Simulation summary

[r2SCANh] CdSr4S5 (#139): theoretical minimum direct energy gap = 2.878 eV
[rVV10] 1T-VS2 (P-3m1), -1.2% uniaxial strain along [11-20]: magnetic moment per atom = 0.17 μB/atom